HSE06-D3(BJ)//r²SCAN+rVV10 gives the etch step (*CH2)2(*O)SiF + HCl(g) → (*CH2)2SiClF + *OH (HCl breaking the Si-O back bond; CH2 in place of two of the site's O neighbours) on (101)-oriented α-cristobalite SiO2 with 4.9 single surface silanol groups per square nanometer (supercell cross-section 1.63 nm²) (remark: not checked against measurements) a reactant adsorption energy (negative if bound) of -0.51 eV and a relative energy of the product (separated reactants = 0) of 0.43 eV.

HSE06-D3(BJ)//r²SCAN+rVV10 with a ωB97M-V cluster correction gives the etch step (*Si)3Si• + FNO(g) → (*Si)3SiF + NO(g) (the dangling bond taking F from FNO) on Si(111), with one H on each top Si atom (1.15 nm² cell) (remark: not checked against measurements) a reactant adsorption energy (negative if bound) of -1.14 eV.

RPBE//r²SCAN+rVV10 gives the reaction SiH2Cl2(g) → SiH2Cl* + Cl* (dissociative adsorption; SiH2Cl goes to the Ge atom and Cl to the Si atom) at the two atoms of one dimer (bare Ge and bare Si) on otherwise H-passivated Ge(001)-2×1 surface (periodic surface cell, 2.56 nm²) (remark: not checked against measurements) an adsorption energy before reaction (negative if bound) of 0.11 eV and a product energy referenced to the separated reactants of -1.20 eV.

HSE06-D3(BJ)//r²SCAN+rVV10 gives the reaction O-H* + ZnEt2 → O-ZnEt* + C2H6 (first ligand exchange) on hydroxylated monoclinic HfO2(001) with 7.6×10¹⁴ cm⁻² bridging OH groups (periodic surface cell, 1.06 nm²) (remark: not checked against measurements) an adsorption energy before reaction (negative if bound) of -1.20 eV, a reaction energy ΔE, separated reactants → separated products of -2.12 eV, an energy change from separated reactants to products still adsorbed on the surface of -2.51 eV and a desorption energy E_des (gaseous product) of 0.39 eV.